DFT results

* oxidative attack of aqueous HO₂⁻ on the Si–Sn bond of the SiH₃–SnH₃ cluster model of SiGeSn, 3 further explicit waters, etchant at 1 mol/L, multistep oxidation: ωB97M-V/SMD//B3LYP-D4 (remark: this method missed its lab check) first-intermediate (adduct) electronic energy relative to the free reactants -35.7 kJ mol⁻¹, ΔE_elec of INT2 (bond broken, new group on the center) vs. separated reactants -63.3 kJ mol⁻¹, electronic energy of the third transition state relative to the separated reactants (Sn-O forms and O-O breaks) -15.7 kJ/mol